Calculations on Ge2 Hf1 O6 Sr1 (#216) with DFT-PBEsol yield a minimum optical phonon frequency ω_min at the Γ point (imaginary modes negative) of -193.6 cm⁻¹, a ⟨ε_∞⟩ of 6.133, an orientationally averaged refractive index in the long-wavelength limit of 2.477 and an extraordinary minus ordinary refractive index of 0.000. Calculations on Al7 As1 P3 Sb3 (#44) with DFT-r2SCAN yield a N(E) within ~0.4 eV of E_F of 0.310 states/eV per atom. Calculations on Co3NP (Cmcm) with DFT-r2SCAN yield a formation enthalpy of -0.12 eV atom⁻¹. With DFT-PBEsol, we obtain for F3 H6 O3 V1 (#160) a strong-absorption onset (α = 10 μm⁻¹) of 4.943 eV, a reflectance (589 nm) of 5.430 %, a n(589 nm) of 1.608, a 589 nm extinction coefficient of 0.000, a n(193 nm) of 1.679 and a 193 nm extinction coefficient of 0.161. With DFT (LDA), we obtain for Ni4 Sb1 Sn3 (#12) (remark: doubtful: it includes the strain energy of another functional's geometry) a formation enthalpy of -0.22 eV atom⁻¹. Calculations on Xe (xenon) (#225) with DFT (LDA) yield a Voigt–Reuss–Hill shear modulus of 3.43 GPa, a modulus of elasticity (Hill average) of 8.81 GPa, a c11 of 9.55 GPa, a c12 of 5.38 GPa and a c44 of 4.80 GPa. With DFT-r2SCAN, we obtain for Ag2 O4 U1 (#65) a formation enthalpy of -1.83 eV atom⁻¹. With DFT-HSE06, we obtain for Co1 Hf1 Si2 Zr1 (#119) a magnetization M of 0.34 Bohr magnetons per atom. Calculations on B1 Ga3 In4 N8 (#156) with DFT-r2SCAN yield a volume per atom of 12.9 Å3/atom. With PET-OMat-S (machine-learned potential), we obtain for Tl2SCl4Br2 (I4/mmm) a volume per atom of 29.3 Å3/atom. Calculations on C2 Cs1 Cu1 (#123) with DFT-r2SCAN yield a volume per atom of 28.3 Å3/atom. With DFT-r2SCAN, we obtain for Au6 Hf1 Mn1 (#12) (uniaxial strain ε = +1.2% along [010]) a volume per atom of 17.6 Å3/atom.